Computed values

## pristine In0.5Ga0.5As(110), As atom (bonded to 3 H, and to Ga of the surface) of intact adsorbed AsH3, coverage 0.69 × 10¹⁴ cm⁻²
r2SCAN ΔSCF on r2SCAN+rVV10 geometries results
remark: its lab check passed, but had no case like this; the alloy is an ordered stand-in; its calibration, in a metal, may not carry over
core-level As 3d5/2 binding energy (from the vacuum level of the adsorbate-free surface, calibrated to one measured line): 48.00 eV

## surface-hydroxylated m-HfO2(001) (7.6 OH_br/nm²), As atom (bonded to 3 H, and to Hf of the surface) of intact adsorbed AsH3, coverage 0.95 × 10¹⁴ cm⁻²
HSE06 ΔSCF on r2SCAN+rVV10 geometries results
remark: its lab check passed, but had no case like this; its calibration, in a metal, may not carry over
core-level As 3d5/2 binding energy (from the vacuum level of the adsorbate-free surface, calibrated to one measured line): 48.21 eV